Simulation summary

amorphous InGaZnO4 of low density (5.24 g/cm³), O atom (bonded to 2 Ga and 1 Zn at 1.87 to 2.07 Å), defect-free, quenched sample 5; DFT (r2SCAN) (remark: such values missed their lab check; a learned potential made the glass); ¹⁷O C_Q 4.83 MHz; η_Q 0.74
Al-substituted bare GaN(101̄0) (single Al, nearest same-type top-layer site not bonded to the reaction site), reaction NH3(g) → NH2* + H* (dissociative adsorption; NH2 goes to the Ga atom and H to the N atom) at two bonded surface atoms (bare Ga and bare N), 1.32 nm² supercell; HSE06-D3(BJ)//r2SCAN+rVV10 (remark: r2SCAN+rVV10 missed its lab check on barriers; a higher saddle may lie on the way); transition state energy with respect to the isolated reactants -0.80 eV; reverse barrier 1.35 eV
polar orthorhombic (Pca21) Hf0.5Zr0.5O2 with Y on 6.25% of the cation sites and compensating vacancies on 1.56% of the O sites, (111) film at -3% biaxial strain, one quasi-random Hf15Zr15Y2O63 cell, lowest unconstrained path found for polarization reversal in 32 formula units; r2SCAN+rVV10 (remark: not checked against measurements; the path passes a structure below both polar states; the saddle is unconfirmed); transition-state energy for polarization switching, relative to the initial polar state 24.2 meV per formula unit
bare monoclinic HfO2(-111), C atom (bonded to 2 H, N and C, and to Hf of the surface) of intact adsorbed Hf(NEtMe)4, coverage 0.76 per nm²; HSE06 ΔSCF on r2SCAN+rVV10 geometries (remark: its lab check passed, but had no case like this); E_B(C 1s) (adsorbate-free surface E_vac = 0, calibrated to one experimental line) 290.96 eV
beta-silicon nitride, O interstitial defect next to a Mg dopant on a Si site, energetically preferred configuration in each charge state; hybrid DFT (HSE06) (remark: the supercell may bias an open shell's anisotropy; not checked against measurements); minimum principal component of the elastic dipole tensor, charge state -1, Fermi level at the valence band maximum (positive for expansion) 15.7 eV; intermediate principal component of the defect elastic dipole in charge state -1, Fermi energy at the valence-band maximum, positive for a defect that expands the host 19.7 eV; most positive principal value of the elastic dipole tensor for charge state -1, Fermi level pinned at the VBM (positive for an expansive defect) 24.1 eV
amorphous In-Ga-Zn oxide (In:Ga:Zn = 2:1:3), Ga atom (neighbours O at 1.81, 1.84 and 1.86 Å; nearest metal Zn at 2.86 Å; 3.67 Å from the defect) with the most spin in its sphere at an O vacancy holding one H (charge 0; as H on metal; the missing O was bonded to 1 In and 3 Zn; nearest metals Zn at 1.9 Å, Zn at 2.2 Å, In at 2.2 Å, Zn at 2.4 Å and Zn at 3.2 Å); LAK on r2SCAN geometries (remark: a learned potential made the glass; it may ionize in a larger cell; this form is never the stable one in HSE06); integrated s spin density within the atom's PAW sphere 0.084 electrons; spin-up minus spin-down p occupancy of the atom's PAW sphere 0.093 electrons; d spin density integrated over the atom's PAW sphere 0.015 electrons
chlorine-passivated Si(100)-2×1 surface with one chlorine atom on each dimer atom, etch step (*Si)2(*SiCl)SiCl + NH3(g) → (*Si)2(*SiCl)Si(NH2) + HCl(g) (NH3 replacing Cl), cell area 1.18 nm²; HSE06-D3(BJ)//r2SCAN+rVV10 (remark: r2SCAN+rVV10 missed its lab check on barriers; a higher saddle may lie on the way; the saddle covers only a later part of the step); forward barrier from the starting geometry of the path 0.62 eV; barrier height relative to the separated reactants 0.43 eV; largest forward energy span between any two states of the reaction profile, including desorption 0.62 eV
methylated amorphous SiO2 (a model of SiOCH), with 2.8 Si-CH3 and 1.4 OH per nm², reaction O-H* + Ru(EtCp)(NC4H4) → O-Ru(EtCp)* + pyrrole (Ru(EtCp)(NC4H4) = (ethylcyclopentadienyl)(pyrrolyl)ruthenium) at a full inhibitor layer of (dimethylamino)trimethylsilane (bound by SiMe3(NMe2) + H* → SiC3H9* + C2H7N; 0.7 per nm²), 1.45 nm² cell, gas at 10 Pa; transition-state theory on HSE06-D3(BJ)//r2SCAN+rVV10 (remark: not checked against measurements; one patch of a glass that a learned potential made; the slab may have a lower form; with estimated vibrations); Arrhenius activation energy for desorption of the gaseous product at 250 °C 0.80 eV; common logarithm of k_des in s⁻¹ for the volatile product at 250 °C 9.7